Calculated properties

[HSE06] AuInTe₂ (I4̄2m, tetragonal), (0 0 1)-oriented surface, slab thickness = 20.7 Å (remark: doubtful: the cell may not be fully relaxed): distance between the film's outermost nuclei = 18.17 Å
[PBEsol] Cd₆SnO₈ (Fm3̄m, cubic): shear modulus (Hill average) = 46.78 GPa, Young's modulus (Hill average) = 125.0 GPa, elastic constant C11 = 187.4 GPa, elastic constant C12 = 97.42 GPa, elastic constant C44 = 48.01 GPa, Poisson's ratio (Hill average) = 0.336
[PET-OMat-S (machine-learned potential)] Rh3Co2Al5 (P2/m): shear modulus (Hill average) = 92.68 GPa, Young's modulus (Hill average) = 237.6 GPa, highest zone-centre vibration of the computed cell = 389.9 cm⁻¹, Poisson's ratio (Hill average) = 0.282, longitudinal speed of sound in a polycrystal = 6.471 km/s, transverse speed of sound in a polycrystal = 3.566 km/s
[MACE-MPA-0 (machine-learned potential)] Ti₅Ni₃ (Im3̄m, cubic): volume = 14.2 Å³ per atom
[HSE06] Pd2B (Pnnm): density of states within about 0.2 eV of the Fermi level = 0.214 states/eV per atom
[r2SCAN+SOC] GaBPSb (Cm), neutral Sb vacancy (site 2 of 3), 24-atom cell: density of states within about 0.4 eV of the Fermi level = 0.153 states/eV per atom
[HSE06] TiIr₃ (P6₃/mmc, hexagonal), (0001)-oriented surface, slab thickness = 8.8 Å (remark: doubtful: it includes the strain energy of another functional's geometry): surface energy = 2.70 J/m²
[r2SCAN+SOC] HfAgGe₂ (P4/nmm, tetragonal) (remark: doubtful: it includes the strain energy of another functional's geometry): energy of formation = -0.28 eV per atom
[r2SCAN] W4MoGe5Si5 (P1), As substituting for Ge (next to 2 Ge, 3 Si and 5 W), 1 in 10: substitution energy = 0.40 eV
[r2SCAN] Ag₇Cu₂ (C2/m, monoclinic), Bᵢ[0], supercell size: 36 atoms, chemical potential limit: Cu-rich: defect formation energy = 1.55 eV
[BEEF-vdW] InBi (P4/nmm), Se substituting for In, 1 in 16: density of states within about 0.4 eV of the Fermi level = 0.409 states/eV per atom
[BLYP] Hf4Pd (I4/mmm), (110) surface, 4.5 Å film: calculated band gap = 0.00 eV
[PBEsol+DMFT] Ca₂MnPt₄Ga₃ (P4̄m2, tetragonal), Ca_Pt[0] (site 2 of 3), 30-atom simulation cell: largest lasting moment of a d shell in the paramagnet = 3.752 μB, largest instantaneous moment of a d shell = 3.861 μB
[PBEsol] Ca₄LaB₃O₁₀ (Cm, monoclinic), S_O (site 2 of 6), dopant: S, 5%: calculated widest gap near the Fermi level = 4.072 eV, calculated gap between filled and empty levels = 4.072 eV
[r2SCAN] Ti₃Ta₂C₄ (C2/m, monoclinic), (0 0 1)-oriented surface, slab thickness = 19.6 Å: density of states within about 0.2 eV of the Fermi level = 0.417 states/eV per atom
[r2SCAN] PdNi₄Cu₃ (P2/c, monoclinic), Ag_Pd, substitution level 1/4: lattice constant a = 4.357 Å, lattice constant b = 5.145 Å, lattice constant c = 8.383 Å, mean distance from the doped site to its 12 nearest neighbours = 2.580 Å, change in volume per atom = 0.470 %
[HSE06] SnHgS2 (P-3m1), (10-10) surface, 12.6 Å film (remark: doubtful: it includes the strain energy of another functional's geometry): surface energy = 0.24 J/m²
[HSEsol] Zr2VCo3 (P63/mmc): density of states within about 0.4 eV of the Fermi level = 0.645 states/eV per atom
[PBEsol] Y₂Cu₃Si (Fmmm, orthorhombic), V_Cu[0] (site 1 of 2), 36-atom simulation cell: density of states within about 0.4 eV of the Fermi level = 0.609 states/eV per atom
[HSE06] Ga₅N₂As₃ (C2, monoclinic), Oᵢ[0], 30-atom simulation cell: calculated widest gap near the Fermi level = 1.375 eV, calculated gap between filled and empty levels = 1.375 eV
[HSE06] AgCd₂InSe₄ (I4̄2m, tetragonal), Zn_Ag, substitution level 1/4: calculated widest gap near the Fermi level = 1.042 eV, calculated gap between filled and empty levels = 0.000 eV
[PBEsol] Hf6MnAsP (P-6): net moment = 0.13 μB per atom
[MACE-MPA-0 (machine-learned potential)] ordered TiIn₀.₅Al₀.₅ (P4/mmm, tetragonal) (remark: without LO-TO splitting): top optical phonon = 292 cm⁻¹
[rMS-RPBEl] Mg2Rh2Al (P4/mbm), (100) surface, 9.4 Å film: work function = 3.53 eV